Task: estimate the r2SCAN+rVV10 result for the reaction RuO4 → RuO3* + O* at a full inhibitor layer of 3-hexyne (bound by hexyne → C6H9* + ½ H2; 2.7 per nm²), less one molecule per cell, on clean Cu(111) surface (1.48 nm² cell) (remark: not checked against measurements).
Answer: ΔE_TS (vs. separated reactants) -3.47 eV, barrier height measured from the adsorbed state 0.01 eV, change in transition-state energy due to the inhibitor (inhibited − uninhibited, most favorable site on each) -0.66 eV and energy of the adsorbed products relative to the separated reactants -3.55 eV

Task: estimate the ωB97M-V//r2SCAN+rVV10 result for the reaction O-H* + AlMe3 → O-AlMe2* + CH4 (AlMe3 = trimethylaluminium) at a full inhibitor layer of bis(dimethylamino)dimethylsilane (bound by SiMe2(NMe2)2 + H* → SiC4H12N* + C2H7N; 2.1 per nm²), less one molecule per cell, on a-SiO₂ (4.1 OH/nm²) (1.45 nm² cell) (remark: not checked against measurements; one patch of a glass that a learned potential made; the reference layer relaxed to a lower form; the slab has a lower form).
Answer: ΔE_TS (vs. separated reactants) -0.30 eV, barrier height measured from the adsorbed state 0.87 eV, change in transition-state energy due to the inhibitor (inhibited − uninhibited, most favorable site on each) 0.42 eV, energy of the adsorbed products relative to the separated reactants -2.11 eV and overall reaction energy, separated reactants to separated products -1.91 eV

Q: What does optB88-vdW//r2SCAN+rVV10 give for the reaction [S]* + Hf(OtBu)4 → OtBu* + [S]Hf(OtBu)3* (Hf(OtBu)4 = tetrakis(tert-butoxo)hafnium) at a full inhibitor layer of butanethiol (bound by BuSH → C4H9* + S* + ½ H2; 2.7 per nm²) on bare W(110) (1.48 nm² cell) (remark: not checked against measurements)?
A: The ΔE_TS (vs. separated reactants) is 1.35 eV, the barrier height measured from the adsorbed state is 2.64 eV, the energy of the adsorbed products relative to the separated reactants is 0.83 eV and the overall reaction energy, separated reactants to separated products is 4.27 eV.

Task: estimate the rev-vdW-DF2//r2SCAN+rVV10 result for the reaction [C6H15O3Si]* + MoO2Cl2 → Cl* + [C6H15O3Si]MoO2Cl* at a full inhibitor layer of trimethoxy(propyl)silane (bound by Si(nPr)(OMe)3 → SiC6H15O3* + ½ H2; 1.9 per nm²) on clean Ru(0001) surface (1.57 nm² cell) (remark: not checked against measurements; the top may be a constrained point on the way into the layer).
Answer: ΔE_TS (vs. separated reactants) 0.06 eV

Task: estimate the r2SCAN+rVV10 result for the reaction Ti-O + H2O → Ti-OH + H-O of one molecule with one Ti-O bond in a-TiSi₂O₆ (at one 1.8 Å bond picked as typical, with the attacked Ti bonded to 5 O, and the leaving O to 1 Si and 1 Ti at an angle of 123° to the bond) (remark: barely checked against measurements; a learned potential made the glass; probably about 0.2 eV too low, to judge by coupled cluster on molecules; the search is unsure in glasses with a metal; the attacked bond doesn't fully break; a higher saddle may lie on the way).
Answer: transition-state energy relative to the gas-phase molecule and pristine glass 0.46 eV

Task: estimate the optB88-vdW//r2SCAN+rVV10 result for the reaction [C4H9S]* + MoO2Cl2 → Cl* + [C4H9S]MoO2Cl at a full inhibitor layer of butanethiol (bound by BuSH + OH* → C4H9S* + H2O; 5.2 per nm²), less one molecule per cell, on a-InGaZnO₄ (6.9 OH/nm²) (1.16 nm² cell) (remark: not checked against measurements; an unconfirmed saddle; one patch of a glass that a learned potential made; the slab has a lower form).
Answer: ΔE_TS (vs. separated reactants) -0.52 eV and barrier height measured from the adsorbed state 0.13 eV

Task: estimate the PBE0-D3(BJ) on r2SCAN+rVV10 geometries result for the reaction Si-C + HF → Si-F + H-C of one molecule with one Si-C bond in amorphous Si₄₀C₄₄H₆₀ (SiC:H, [H] = 42 at.%) (at one 1.95 Å bond picked as typical, with the attacked Si bonded to 1 H and 3 C, and the leaving C to 4 Si at angles of 108°, 109° and 110° to the bond) (remark: barely checked against measurements; the glass is a bond-switching model; probably about 0.2 eV too low, to judge by coupled cluster on molecules; the highest of 2 saddles; a higher saddle may lie on the way).
Answer: transition-state energy relative to the gas-phase molecule and pristine glass 1.97 eV and reaction barrier measured from the molecule's most stable state beside the bond 2.02 eV

Task: estimate the rev-vdW-DF2 on r2SCAN+rVV10 geometries result for the reaction Si-O + NH3 → Si-NH2 + H-O of one molecule with one Si-O bond in H-containing amorphous SiOCN (11 at.% H, simulated as Si₄₀O₄₀N₁₈C₁₀H₁₄) (at one 1.62 Å bond picked as typical, with the attacked Si bonded to 3 O and 1 N, and the leaving O to 2 Si at an angle of 120° to the bond) (remark: barely checked against measurements; the glass is a bond-switching model; probably about 0.2 eV too low, to judge by coupled cluster on molecules; the attacked bond doesn't fully break).
Answer: transition-state energy relative to the gas-phase molecule and pristine glass 2.42 eV and reaction barrier measured from the molecule's most stable state beside the bond 3.03 eV

Task: estimate the r2SCAN+rVV10 result for the reaction O-H* + SiH3(NiPr2) → O-SiH3* + HNiPr2 (first ligand exchange) on hydroxylated wurtzite ZnO(0001), OH_br density = 5.6 nm⁻² (br = bridging) (1.08 nm² cell) (remark: this method missed its lab check on barriers; a barrierless path may exist; the polar slab has an unscreened field).
Answer: relative energy of the transition state (zero = separated reactants) -1.15 eV and activation energy of the reverse reaction starting from the adsorbed products 0.05 eV

Task: estimate the r2SCAN+rVV10 result for the reaction B-N + H2 → B-H + H-N of one molecule with one B-N bond in H-containing amorphous SiBCN (8 at.% H, simulated as Si₂₈B₂₄N₅₄C₈H₁₀) (at one 1.46 Å bond picked as typical, with the attacked B bonded to 2 N and 1 C, and the leaving N to 2 B and 1 Si at angles of 113° and 137° to the bond) (remark: barely checked against measurements; the glass is a bond-switching model; other bonds change too; this glass's gap and easiest reactions may be those of defects; probably about 0.2 eV too low, to judge by coupled cluster on molecules).
Answer: transition-state energy relative to the gas-phase molecule and pristine glass 1.81 eV and reaction barrier measured from the molecule's most stable state beside the bond 1.97 eV

Task: estimate the ωB97M-V//r2SCAN+rVV10 result for the reaction [C5H7O2]* + MoO2Cl2 → Cl* + [C5H7O2]MoO2Cl* at a full inhibitor layer of acetylacetone (enol) (bound by Hacac + OH* → C5H7O2* + H2O; 3.0 per nm²), less one molecule per cell, on hydroxylated monoclinic ZrO₂ (1̄11) surface with a bridging OH density of 4.5 nm⁻² (1.33 nm² cell) (remark: not checked against measurements; the reference layer relaxed to a lower form).
Answer: ΔE_TS (vs. separated reactants) -0.41 eV, barrier height measured from the adsorbed state 1.12 eV and energy of the adsorbed products relative to the separated reactants -0.90 eV

Task: estimate the HSE06-D3(BJ)//r2SCAN+rVV10 result for the reaction O-H* + MoCl5 → O-MoCl4* + HCl at a full inhibitor layer of ethanol (bound by EtOH + OH* → C2H5O* + H2O; 3.4 per nm²), less one molecule per cell, on a-MoO₃ surface (4.1 OH nm⁻²) representing the native oxide of molybdenum (1.46 nm² cell) (remark: not checked against measurements; a structure isn't fully relaxed; from a constrained structure, not a true saddle; its electronic state is in doubt; one patch of a glass that a learned potential made; the top may be a constrained point on the way into the layer).
Answer: ΔE_TS (vs. separated reactants) -0.70 eV, barrier height measured from the adsorbed state 0.63 eV and change in transition-state energy due to the inhibitor (inhibited − uninhibited, most favorable site on each) -0.58 eV

Q: What does optB88-vdW//r2SCAN+rVV10 give for the reaction Ru(PhEt)(Et-chd) → Ru(PhEt)* + Et-chd (Ru(PhEt)(Et-chd) = (1-ethyl-1,4-cyclohexadiene)(ethylbenzene)ruthenium) on amorphous Si₃N₄, surface groups: 4.3 NH₂/nm² + 4.3 NH/nm² (1.16 nm² cell) (remark: r2SCAN+rVV10 missed its lab check on barriers; a lower path may exist; an approximate top, which may be no true saddle; its edge-sharing tetrahedra may be unusually reactive; one patch of a glass that a learned potential made; the slab has a lower form)?
A: The ΔE_TS (vs. separated reactants) is 0.95 eV.

Q: What does optB88-vdW//r2SCAN+rVV10 give for the reaction [C6H5N]H* + WF6 → [C6H5N]WF5* + HF at a full inhibitor layer of aniline (bound by aniline → C6H6N* + ½ H2; 4.5 per nm²), less one molecule per cell, on pristine (100) surface of TiN (1.78 nm² cell) (remark: not checked against measurements; the top may be a constrained point on the way into the layer)?
A: The ΔE_TS (vs. separated reactants) is -0.41 eV.

Q: What does HSE06-D3(BJ)//r2SCAN+rVV10 give for the etch step (*Ge)SiCl3 + Cl(g) → *Ge• + SiCl4(g) (Cl• breaking the last Si-Ge back bond, from the Si side; once the site has reacted with 2 Cl2; Ge in place of two of the site's Si neighbours) on silicon (100)-(2×1) with a single chlorine on each dimer atom (1.18 nm² cell) (remark: this method missed its lab check on barriers; includes the strain of a crowded layer; semilocal DFT tends to lower or remove radicals' barriers; without the halogen atom's spin-orbit coupling)?
A: The apparent activation barrier relative to the separated reactants is 0.30 eV.

Q: What does PBE0-D3(BJ) on r2SCAN+rVV10 geometries give for the reaction P-O + HF → P-F + H-O of one molecule with one P-O bond in B- and P-doped silica glass with B:P:Si = 3:2:14 (simulated as Si₂₈B₆P₄O₇₅) (at one 1.56 Å bond picked for a low transition state, with the attacked P bonded to 4 O, and the leaving O to 1 P and 1 Si at an angle of 147° to the bond) (remark: barely checked against measurements; the glass is a bond-switching model; other bonds change too; probably about 0.2 eV too low, to judge by coupled cluster on molecules; the highest of 3 saddles; the H passes by way of another atom; a higher saddle may lie on the way)?
A: The transition-state energy relative to the gas-phase molecule and pristine glass is 0.50 eV and the reaction barrier measured from the molecule's most stable state beside the bond is 0.77 eV.

Q: What does PBE0-D3(BJ) on r2SCAN+rVV10 geometries give for the reaction Si-H + CH3OH → Si-OCH3 + H2 of one molecule with one Si-H bond in amorphous SiCN:H dielectric whose H atomic fraction is 39% (represented by Si₃₆N₂₂C₂₈H₅₄) (mean over 3 typical bonds) (remark: barely checked against measurements; the glass is a bond-switching model; probably about 0.2 eV too low, to judge by coupled cluster on molecules)?
A: The transition-state energy relative to the gas-phase molecule and pristine glass is 1.47 eV and the reaction barrier measured from the molecule's most stable state beside the bond is 2.02 eV.

Task: estimate the r2SCAN+rVV10 result for the reaction O-H* + HfCp(NMe2)3 → O-Hf(C5H5)(NMe2)2* + HNMe2 (HfCp(NMe2)3 = (cyclopentadienyl)tris(dimethylamido)hafnium) at a full inhibitor layer of butyltrihydroxysilane (bound by Si(nBu)(OH)3 + OH* → SiC4H11O3* + H2O; 4.2 per nm²) on amorphous HfO2 with 6.7 OH per nm² (1.19 nm² cell) (remark: not checked against measurements; from a constrained structure, not a true saddle; one patch of a glass that a learned potential made; the reference layer relaxed to a lower form).
Answer: ΔE_TS (vs. separated reactants) 6.27 eV, barrier height measured from the adsorbed state 7.06 eV and change in transition-state energy due to the inhibitor (inhibited − uninhibited, most favorable site on each) 8.00 eV

Task: estimate the r2SCAN+rVV10 result for the reaction Mo(PhEt)2 → C16H19Mo* + H* (by C-H scission; Mo(PhEt)2 = bis(ethylbenzene)molybdenum) at a full inhibitor layer of (dimethylamino)trimethylsilane (bound by SiMe3(NMe2) → SiC5H14N* + ½ H2; 2.0 per nm²), less one molecule per cell, on bare Mo(110) (1.54 nm² cell) (remark: not checked against measurements; a structure isn't fully relaxed).
Answer: ΔE_TS (vs. separated reactants) -3.09 eV, change in transition-state energy due to the inhibitor (inhibited − uninhibited, most favorable site on each) 0.44 eV and energy of the adsorbed products relative to the separated reactants -3.51 eV

Q: What does r2SCAN+rVV10 give for the reaction [C5H7O2]* + Hf(NMe2)4 → NMe2* + [C5H7O2]Hf(NMe2)3* (Hf(NMe2)4 = tetrakis(dimethylamido)hafnium) at a full inhibitor layer of acetylacetone (enol) (bound by Hacac + OH* → C5H7O2* + H2O; 2.0 per nm²), less one molecule per cell, on a-TiO₂ (4.1 OH/nm²) (1.46 nm² cell) (remark: not checked against measurements; from a constrained structure, not a true saddle; one patch of a glass that a learned potential made)?
A: The ΔE_TS (vs. separated reactants) is -0.32 eV and the barrier height measured from the adsorbed state is 1.44 eV.

Task: estimate the r2SCAN+rVV10 result for the reaction O-H* + MoCl5 → O-MoCl4* + HCl at a full inhibitor layer of bis(dimethylamino)dimethylsilane (bound by SiMe2(NMe2)2 + H* → SiC4H12N* + C2H7N; 1.8 per nm²) on a-Al₂O₃ (7.2 OH/nm²) (1.11 nm² cell) (remark: not checked against measurements; one patch of a glass that a learned potential made; the slab has a lower form; the top may be a constrained point on the way into the layer).
Answer: ΔE_TS (vs. separated reactants) -0.47 eV and change in transition-state energy due to the inhibitor (inhibited − uninhibited, most favorable site on each) 0.85 eV

Task: estimate the r2SCAN+rVV10 result for the reaction Y-O + H2O → Y-OH + H-O of one molecule with one Y-O bond in a-Y₂Si₂O₇ (at one 2.26 Å bond picked for a low product, with the attacked Y bonded to 8 O, and the leaving O to 1 Si and 2 Y at angles of 98° and 141° to the bond) (remark: barely checked against measurements; a learned potential made the glass; other bonds change too; probably about 0.2 eV too low, to judge by coupled cluster on molecules; the search is unsure in glasses with a metal; the attacked bond doesn't fully break; a higher saddle may lie on the way).
Answer: transition-state energy relative to the gas-phase molecule and pristine glass -0.94 eV and reaction barrier measured from the molecule's most stable state beside the bond 0.79 eV

Task: estimate the r2SCAN on r2SCAN+rVV10 geometries result for the reaction Si-O + H2O → Si-OH + H-O of one molecule with one Si-O bond in glassy SiO_x at x = 1.75 (Si₄₀O₇₀ structural model) (lowest found in a search over such bonds) (remark: barely checked against measurements; the glass is a bond-switching model; probably about 0.2 eV too low, to judge by coupled cluster on molecules).
Answer: transition-state energy relative to the gas-phase molecule and pristine glass 0.48 eV

Q: What does PBE0-D3(BJ) on r2SCAN+rVV10 geometries give for the reaction Si-O + H2O → Si-OH + H-O of one molecule with one Si-O bond in amorphous CaMgSi2O6 (at one 1.91 Å bond picked for a low product, with the attacked Si bonded to 5 O, and the leaving O to 2 Si and 1 Mg at angles of 93° and 138° to the bond) (remark: barely checked against measurements; a learned potential made the glass; other bonds change too; probably about 0.2 eV too low, to judge by coupled cluster on molecules; the search is unsure in glasses with a metal; the highest of 2 saddles)?
A: The transition-state energy relative to the gas-phase molecule and pristine glass is 0.44 eV.

Q: What does r2SCAN+rVV10 give for the reaction O-H* + HfCpCl3 → O-HfCl3* + CpH (HfCpCl3 = trichloro(cyclopentadienyl)hafnium) on a-Ta₂O₅ (4.7 OH/nm²) (1.27 nm² cell) (remark: this method missed its lab check on barriers; one patch of a glass that a learned potential made; other bonds change too; the slab has a lower form)?
A: The ΔE_TS (vs. separated reactants) is -0.69 eV.

Task: estimate the HSE06-D3(BJ)//r2SCAN+rVV10 result for the reaction O-H* + HfCl4 → O-HfCl3* + HCl at a full inhibitor layer of acetic acid (bound by AcOH + OH* → C2H3O2* + H2O; 5.7 per nm²), less one molecule per cell, on native cobalt oxide, modelled as wurtzite CoO(0001) with 5.7 bridging OH/nm² (1.40 nm² cell) (remark: not checked against measurements; from a constrained structure, not a true saddle; the products lie above the transition state).
Answer: ΔE_TS (vs. separated reactants) -1.31 eV and change in transition-state energy due to the inhibitor (inhibited − uninhibited, most favorable site on each) 1.40 eV

Task: estimate the r2SCAN on r2SCAN+rVV10 geometries result for the reaction Si-O + HF → Si-F + H-O of one molecule with one Si-O bond in amorphous Si₄₂C₁₀O₆₄ cell representing H-free SiOC with 9 at.% C (at one 1.7 Å bond picked for a low transition state, with the attacked Si bonded to 3 O and 1 C, and the leaving O to 2 Si at an angle of 125° to the bond) (remark: barely checked against measurements; the glass is a bond-switching model; probably about 0.2 eV too low, to judge by coupled cluster on molecules).
Answer: transition-state energy relative to the gas-phase molecule and pristine glass 0.10 eV and reaction barrier measured from the molecule's most stable state beside the bond 0.39 eV

Q: What does PBE0-D3(BJ) on r2SCAN+rVV10 geometries give for the reaction Si-O + H2O → Si-OH + H-O of one molecule with one Si-O bond in Si₂₇C₁₈O₄₅H₅₄ model of organosilicate glass (SiCOH) with a methyl-to-silicon ratio of 2:3 (mean over 3 typical bonds) (remark: barely checked against measurements; the glass is a bond-switching model; probably about 0.2 eV too low, to judge by coupled cluster on molecules)?
A: The transition-state energy relative to the gas-phase molecule and pristine glass is 1.49 eV and the reaction barrier measured from the molecule's most stable state beside the bond is 1.84 eV.

Q: What does HSE06-D3(BJ)//r2SCAN+rVV10 give for the reaction O-H* + MoCl5 → O-MoCl4* + HCl at a full inhibitor layer of bis(dimethylamino)dimethylsilane (bound by SiMe2(NMe2)2 + H* → SiC4H12N* + C2H7N; 1.4 per nm²) on Cu₂O(100) with 5.6 bridging OH per 100 Å² (model for the native oxide on copper) (1.43 nm² cell) (remark: not checked against measurements; an unconfirmed saddle; its electronic state is in doubt)?
A: The ΔE_TS (vs. separated reactants) is -1.24 eV, the barrier height measured from the adsorbed state is 0.90 eV and the change in transition-state energy due to the inhibitor (inhibited − uninhibited, most favorable site on each) is 0.77 eV.